Computed values

## trigonal Zn2HgSeTe2 (space group P3m1, No. 156)
PBEsol results
crystal density: 6.522 g/cm3
avg. NN distance r_NN: 2.602 angstrom
lattice constant a: 4.293 angstrom
lattice parameter c: 10.62 angstrom
average nearest-neighbor distance at the 4-coordinate Zn site: 2.603 angstrom

## SnSb (space group F-43m)
PBE results
crystal density: 4.836 g/cm3
avg. NN distance r_NN: 2.993 angstrom
lattice constant a: 6.912 angstrom
shortest distance between tin and a neighbouring atom: 2.993 angstrom
measured: SnSb (B1, Fm-3m): density = 6.94 g/cm³